With r2SCAN molecular dynamics, we obtain for the recoil ejection of N from the surface of clean Mo(110) surface after addition of 7.2 N/nm² (outermost N atom with 3 N-Mo bonds to the surface, 6.784 eV recoil along the outward surface normal, 0.84 nm² cell, 0 K, single trajectory) a restoring force on N at 5.86 fs of 6.09 eV/Å, a restoring force on N at 13.96 fs of 3.59 eV/Å, a restoring force on N at 27.21 fs of 1.15 eV/Å, a restoring force on N at 44.06 fs of 0.44 eV/Å and a restoring force on N at 69.32 fs of 0.12 eV/Å.